Simulation summary

Task: estimate the hybrid DFT (HSE06) result for silicon substituted for aluminum or gallium at the interface between AlAs and the GaAs(001) substrate (incorporated dose: 1.56x10^14 at/cm2).
Answer: dopant energy at the interface relative to that in bulk GaAs 0.00 eV, dopant energy at the interface relative to that in bulk AlAs -0.01 eV and E(dopant in AlAs) − E(dopant in GaAs) 0.02 eV

Q: What does DFT (r2SCAN) give for In substituting for Si at the TiSi(010)/Si(110) interface (incorporated dose: 0.8x10^14 at/cm2) (remark: the contact is strongly strained; the reference site may not be converged; an idealized interface; this method failed its lab check)?
A: The energy change on moving the impurity from bulk silicon to the interface is -1.55 eV and the dopant energy at the interface relative to that in bulk TiSi is -2.52 eV.